First-principles data

## cubic Cr-Ir compound CrIr3 [Pm-3m]
DFT-r2SCAN results
G-modulus: 219 GPa
Young's modulus E: 533 GPa
Poisson's ratio ν: 0.22
crystal density: 18.9 g/cc
bulk modulus under hydrostatic loading: 315 GPa
universal anisotropy index (5G_V/G_R + K_V/K_R − 6): 0.31

## monoclinic potassium bismuth tin sulfide K2Bi2SnS6 [C2/m]
r2SCAN+rVV10 results
theoretical smallest direct band-gap energy E_g,dir: 1.86 eV
theoretical band gap including spin-orbit coupling: 1.36 eV

## Yb2In [Pnma]
DFT-r2SCAN results
remark: metallic, and in good metals electrons carry most of the heat
K/G: 1.71
P-wave velocity V_P: 2.69 km s⁻¹
transverse acoustic velocity: 1.54 km s⁻¹
average acoustic velocity: 1.71 km s⁻¹
Debye temperature θ_D: 166 K
amorphous limit of the lattice thermal conductivity: 0.34 W/(m K)

## monoclinic CsHIBr [Pm]
r2SCAN+rVV10 results
number of electrons in occupied 4p states per Br atom: 5.4
occupied Br 4p band centre relative to the VBM: -1.94 eV

## C5H4O3N2 [Cmc21]
r2SCAN+rVV10 results
number of electrons in occupied 2p states per N atom: 3.8
occupied N 2p band centre relative to the VBM: -6.20 eV

## monoclinic ZrTeS [Pm]
DFT-HSE06 results
theoretical band gap including spin-orbit coupling: 0.00 eV

## monoclinic AuLaOSe [P21]
r2SCAN+rVV10 results
volume per atom: 22 Å3/atom

## tetragonal La-Rh-Sn compound La2RhSn8 [P4/mmm]
DFT-r2SCAN results
width of the energy range where the principal components of Re ε differ in sign: 0.00 eV
mean interband ε″ (800–2500 nm): 68

## tetragonal Y-Rh-In-Ga compound Y2Rh5InGa2 [P4/mbm]
DFT-r2SCAN results
enthalpy of formation: -0.8 eV atom⁻¹

## cubic CrTeS [F-43m]
DFT-r2SCAN results
total magnetic moment per atom: 0.0 Bohr magnetons per atom

## tetragonal Th-Pt compound ThPt2 [I4/mmm]
DFT-r2SCAN results
reflectivity at 450 nm: 48 %
reflectivity at 550 nm: 53 %
reflectivity at 633 nm: 53 %
reflectivity at 650 nm: 53 %

## triclinic C12H11BrN2O [P-1]
r2SCAN+rVV10 results
average net Bader charge per C atom: 0.18 e
average net Bader charge per H atom: 0.06 e
average net Bader charge per O atom: -0.80 e
average net Bader charge per N atom: -0.97 e
average net Bader charge per Br atom: -0.10 e

## CsLaTeCl2 [Cmcm]
r2SCAN+rVV10 shifted to the HSE06 gap results
theoretical excess of the optical onset over the energy gap: 0.02 eV
direct absorption onset at α = 10 μm⁻¹: 3.61 eV
direct contribution to the absorption coefficient at 589 nm: 5.2 per μm
theoretical maximum power conversion efficiency of a 0.5 μm thick solar cell from direct absorption: 24.7 %

## triclinic C18H8BrClF2O3 [P-1]
r2SCAN+rVV10 results
number of electrons in occupied 2p states per C atom: 2.6
occupied C 2p band centre relative to the VBM: -5.07 eV
number of electrons in occupied 1s states per H atom: 0.7
occupied H 1s band centre relative to the VBM: -5.81 eV
number of electrons in occupied 2p states per O atom: 4.3
occupied O 2p band centre relative to the VBM: -4.86 eV

## hexagonal yttrium gold antimonide YAuSb [P63/mmc]
DFT-r2SCAN results
remark: metallic, and in good metals electrons carry most of the heat
K/G: 2.27
P-wave velocity V_P: 3.70 km s⁻¹
transverse acoustic velocity: 1.95 km s⁻¹
average acoustic velocity: 2.18 km s⁻¹
Debye temperature θ_D: 223 K
amorphous limit of the lattice thermal conductivity: 0.50 W/(m K)

## orthorhombic Sc-Ag-Sn compound Sc2Ag3Sn3 [Pmmm]
DFT-r2SCAN results
plasma energy: 4.00 eV
RMS Fermi velocity: 6.10 ×10⁵ m/s
resistivity–mean free path product (ρλ): 20.9 ×10⁻¹⁶ Ω m²
ω_p,min: 3.73 eV
maximum Drude plasma frequency: 4.20 eV
ρ_0λ along the best axis: 18.6 ×10⁻¹⁶ Ω m²